{"formula": "MgIrAgAl", "sg": "F-43m", "xc": "MACE-MPA-0 (machine-learned potential)", "bulk modulus K [GPa]": 128}
{"formula": "tetragonal B3N2P", "sg": "I-4m2, no. 119", "xc": "GGA-PBEsol", "bulk modulus K [GPa]": 275}
{"formula": "ScHf3Zr2", "sg": "P-62m", "xc": "GGA-PBEsol", "bulk modulus K [GPa]": 99}
{"formula": "CaPt3Cu2", "sg": "P6/mmm", "xc": "GGA-PBEsol", "bulk modulus K [GPa]": 162}
{"formula": "Mg2CdHg4Se7", "sg": "R3m", "xc": "GGA-PBEsol", "bulk modulus K [GPa]": 50}
{"formula": "tetragonal Ge3Si11", "sg": "I-4m2, no. 119", "xc": "GGA-PBEsol", "bulk modulus K [GPa]": 88}
{"formula": "monoclinic ordered InP0.6As0.2Sb0.2", "sg": "Cm, no. 8", "xc": "GGA-PBEsol", "bulk modulus K [GPa]": 58}
{"formula": "tetragonal AuNiAg4", "sg": "P4/mmm, no. 123", "xc": "MACE-MPA-0 (machine-learned potential)", "bulk modulus K [GPa]": 97}
{"formula": "trigonal SnMg2S3", "sg": "P-3m1, no. 164", "xc": "GGA-PBEsol", "bulk modulus K [GPa]": 72}
{"formula": "cubic ordered Zr0.5Ti0.5Fe2", "sg": "F-43m, no. 216", "xc": "SevenNet-0 (machine-learned potential)", "bulk modulus K [GPa]": 159}
{"formula": "Ba2ScLiO4", "sg": "P4/mmm", "xc": "GGA-PBEsol", "bulk modulus K [GPa]": 80}
{"formula": "half-Heusler IrZrSb", "xc": "PET-OMAD-S (machine-learned potential)", "bulk modulus K [GPa]": 172}
{"formula": "tetragonal TaZr", "sg": "P4/nmm, no. 129", "xc": "EAM (force field)", "bulk modulus K [GPa]": 150}
{"formula": "monoclinic Co3Fe2Mn", "sg": "P2/m, no. 10", "xc": "PET-OMat-S (machine-learned potential)", "bulk modulus K [GPa]": 174}
{"formula": "cubic SnGaCu", "sg": "F-43m, no. 216", "xc": "GGA-PBEsol", "bulk modulus K [GPa]": 80}
{"formula": "YZrTi2P2", "sg": "I4mm", "xc": "PET-OMat-S (machine-learned potential)", "bulk modulus K [GPa]": 117}
{"formula": "rhombohedral PtNiH6", "sg": "R-3, no. 148", "xc": "HSE", "bulk modulus K [GPa]": 36}
{"formula": "tetragonal Sr2SiO4", "sg": "I4/mmm, no. 139", "xc": "rigid-ion Morse (force field)", "bulk modulus K [GPa]": 132}
{"formula": "tetragonal WNbGe2Si2", "sg": "P4mm, no. 99", "xc": "GGA-PBEsol", "bulk modulus K [GPa]": 188}
{"formula": "Cu3AsSe4", "sg": "P-43m", "xc": "PET-OMat-S (machine-learned potential)", "bulk modulus K [GPa]": 64}
{"formula": "WMo3N4", "sg": "Cmm2", "xc": "GGA-PBEsol", "bulk modulus K [GPa]": 384}
{"formula": "tetragonal NbHfC2", "sg": "P4/mmm, no. 123", "xc": "PET-OMAD-S (machine-learned potential)", "bulk modulus K [GPa]": 254}
{"formula": "trigonal AgScTe2", "sg": "P-3m1, no. 164", "xc": "r²SCAN", "bulk modulus K [GPa]": 56}
{"formula": "monoclinic Hf4CO", "sg": "P2/m, no. 10", "xc": "r²SCAN", "bulk modulus K [GPa]": 172}